Se8ThY6 (#65) | DFT-r2SCAN | modulus of rigidity (G) 37 GPa | Young's modulus 95 GPa
B16Mo19Si5 (#115) | DFT-r2SCAN | modulus of rigidity (G) 179 GPa | Young's modulus 446 GPa
Mn2AlO6 (P42/mnm) | DFT-r2SCAN | modulus of rigidity (G) 125 GPa | Young's modulus 320 GPa
Ba8Sr7Ca8EuMo8O48 (P1) | DFT-r2SCAN | modulus of rigidity (G) 58 GPa | Young's modulus 150 GPa
Hf2NbWC4 (P63/mmc) | DFT-r2SCAN | modulus of rigidity (G) 208 GPa | Young's modulus 507 GPa
KSc8Co6Te2 (P4/mmm) | DFT-r2SCAN | modulus of rigidity (G) 31 GPa | Young's modulus 76 GPa
K2S9Sc6 (#162) | DFT-r2SCAN | modulus of rigidity (G) 33 GPa | Young's modulus 82 GPa
Al2O4V (#74) | r2SCAN+U | modulus of rigidity (G) 115 GPa | Young's modulus 292 GPa
ZnSnP2 (Cm) | DFT-r2SCAN | modulus of rigidity (G) 43 GPa | Young's modulus 107 GPa
Pb2MnO4 (P42/mbc) | DFT-r2SCAN | modulus of rigidity (G) 18 GPa | Young's modulus 50 GPa
Zn2Au3TaO6 (C2/m) | DFT-r2SCAN | modulus of rigidity (G) 41 GPa | Young's modulus 112 GPa
CrN6Zr3 (#36) | DFT-r2SCAN | modulus of rigidity (G) 88 GPa | Young's modulus 231 GPa
Ge8Mn9Pd10 (#160) | DFT-r2SCAN | modulus of rigidity (G) 43 GPa | Young's modulus 115 GPa
chalcopyrite BCuS2 | r2SCAN+rVV10 | modulus of rigidity (G) 70 GPa | Young's modulus 177 GPa
Ag2NiY2 (#139) | DFT-r2SCAN | modulus of rigidity (G) 30 GPa | Young's modulus 80 GPa
Zn5SeS4 (I-4m2) | DFT-r2SCAN | modulus of rigidity (G) 34 GPa | Young's modulus 90 GPa
Bi2C2In2Zr3 (#166) | DFT-r2SCAN | modulus of rigidity (G) 17 GPa | Young's modulus 47 GPa
C5Hg2Zr6 (#166) | DFT-r2SCAN | modulus of rigidity (G) 85 GPa | Young's modulus 217 GPa
CuMgO4V (#63) | r2SCAN+U | modulus of rigidity (G) 54 GPa | Young's modulus 141 GPa
Ca7F48LiMg16 (#5) | DFT-r2SCAN | modulus of rigidity (G) 32 GPa | Young's modulus 83 GPa
N2SrTa (#166) | DFT-r2SCAN | modulus of rigidity (G) 139 GPa | Young's modulus 337 GPa
Au2Mo3Si4 (#139) | DFT-r2SCAN | modulus of rigidity (G) 103 GPa | Young's modulus 264 GPa
Cu2Si2Ti (#139) | DFT-r2SCAN | modulus of rigidity (G) 58 GPa | Young's modulus 154 GPa
Al3Ge3HNa4O13 sodalite (#161) | DFT-r2SCAN | modulus of rigidity (G) 24 GPa | Young's modulus 62 GPa
Ge2YZr (#57) | r2SCAN+rVV10 | modulus of rigidity (G) 66 GPa | Young's modulus 163 GPa
Al3GaO6 (#11) | DFT-r2SCAN | modulus of rigidity (G) 103 GPa | Young's modulus 264 GPa
Al8Ni6Pt4TiZn (#139) | DFT-r2SCAN | modulus of rigidity (G) 79 GPa | Young's modulus 208 GPa
Hf4SbTe (#129) | DFT-r2SCAN | modulus of rigidity (G) 26 GPa | Young's modulus 74 GPa
Na3NbO4 (trisodium niobate) (#13) | DFT-r2SCAN | modulus of rigidity (G) 50 GPa | Young's modulus 124 GPa
AlGeLaO6Sr (#99) | DFT-PBEsol | modulus of rigidity (G) 127 GPa | Young's modulus 311 GPa
Li2Mo3S4 (#2) | DFT-r2SCAN | modulus of rigidity (G) 36 GPa | Young's modulus 90 GPa
HfFe (Pm-3m) | DFT-r2SCAN | modulus of rigidity (G) 85 GPa | Young's modulus 216 GPa